Simulation summary

ordered CaIn0.5Ga0.5 (Fm-3m) / r²SCAN / λ at the reflectance dip 490 nm / reflectivity at the dip wavelength 46 %
LaAmO4 (R-3m) / r²SCAN / λ at the reflectance dip 700 nm / reflectivity at the dip wavelength 19 %
Pt2AuAl2 (P4/mbm) / r²SCAN / λ at the reflectance dip 730 nm / reflectivity at the dip wavelength 50 %
LuAgSn (P63mc) / r²SCAN / λ at the reflectance dip 410 nm / reflectivity at the dip wavelength 45 %
Na2HfSnTe4 (P2/m) / r2SCAN+rVV10 / λ at the reflectance dip 570 nm / reflectivity at the dip wavelength 30 %
Mg2NbIr5B2 (P4/mbm) / r²SCAN / λ at the reflectance dip 520 nm / reflectivity at the dip wavelength 47 %
LaNi2Bi2 (P4/nmm) / r²SCAN / λ at the reflectance dip 440 nm / reflectivity at the dip wavelength 41 %
calcium ferrite-type NaTi2O4 / r2SCAN+U / λ at the reflectance dip 630 nm / reflectivity at the dip wavelength 11 %
Cu2SBr2 (C2/m) / r²SCAN / λ at the reflectance dip 720 nm / reflectivity at the dip wavelength 9 %
AgSnNb2S4 (P-3m1) / r²SCAN / λ at the reflectance dip 550 nm / reflectivity at the dip wavelength 32 %
SrAuSn (Pnma) / r²SCAN / λ at the reflectance dip 720 nm / reflectivity at the dip wavelength 43 %
V5Cr4Rh (P4/mmm) / r²SCAN / λ at the reflectance dip 720 nm / reflectivity at the dip wavelength 54 %